First-principles data

According to r²SCAN, the (010) surface of BaY4Au4 (Immm) has a workfunction of 1.9 eV.

At the r²SCAN level, La2ThScNi4 (Pmm2) shows a cell volume per atom of 21 Å3/atom.

At the r²SCAN level, YCoGa (Pnma) shows a maximum local magnetic moment of 1.48 Bohr magnetons, a saturation magnetization of 0.00 T, a magnitude of the spin polarisation P at the Fermi energy of 0.00 % and a ferromagnetic stabilization energy relative to the lowest competing magnetic order of -90 meV per magnetic atom.

According to r²SCAN, a (111) slab of Mn2Co3Ni (Cmmm) has an E_surf of 2.4 J/m².

At the r2SCAN+rVV10 level, Y2Bi4O8Te (I4/mmm) shows a cell volume per atom of 19 Å3/atom.

At the r2SCAN+rVV10 level, a (110) slab of Na3O(N3) (P4/mbm) shows an E_surf of 0.4 J/m².

According to r2SCAN+rVV10, TlBiMn2O6 (R3) has a rigidity modulus of 31 GPa and a Young modulus of 75 GPa.

At the r2SCAN+rVV10 level, MgZnBe2Te4 (I-4) shows a cell volume per atom of 26 Å3/atom.

At the r²SCAN level, CaYAlO4 (I4mm) shows a density ρ of 4.67 g/cm³, a signed distance to the hull of all other phases (positive above) of 16 meV/atom and a cohesive energy of 6.52 eV atom⁻¹.

According to r²SCAN, K2Sc12Ge3PS11 (C2) has a cell volume per atom of 21 Å3/atom.

At the r2SCAN+rVV10 level, Ca3Zr2Bi3 (P6_3/mcm) shows a bulk elastic modulus of 54 GPa.

According to r²SCAN, Cu3GaAl10O18 (P1) has a net magnetic moment μ of 0.0 μB/atom.